Simulation summary

Task: estimate the r²SCAN+SOC result for Na3BaSr2P3 [Amm2].
Answer: energy of mixing ΔE_mix (reference states: NaSrP and NaBaP, both in space group P-62m) 3.531 meV atom⁻¹